Calculated properties

formula, case, method, remark, BE(Zn 2p3/2) relative to E_vac of the surface prior to adsorption (single-line experimental calibration) [eV]
amorphous InGaZnO4 with 6.9 OH per nm², "surface Zn atom (bonded to 3 O, and to Cl of the adsorbate; 0.8 Å below the adsorbate-free surface's top heavy atom) beside intact adsorbed AlMe2Cl, coverage 0.86 per nm²", HSE06 ΔSCF on r²SCAN+rVV10 geometries, "its lab check passed, but had no case like this; one small patch, and a learned potential made the glass; the surface is metastable, as it has a lower form; its calibration, in a metal, may not carry over; a bond of the surface opens", 1026.68